AgAuMn (#107) by r2SCAN+rVV10 → volume per atom 16.4 Å^3/atom
MgCd2S2Se (Cm) by PBEsol → bulk modulus K 57 GPa
Pt2SnS2Se4 (#156) by r2SCAN+D3(BJ) → lattice constant a 3.698 Å, unit-cell parameter c 16.60 Å
Mg2SeTe (#166) by LDA → bulk modulus K 60 GPa